Computed values

Calculations on K3H2Cl (P-3m1, No. 164) with TASK (remark: doubtful) yield a CBM effective mass of 0.63 m0.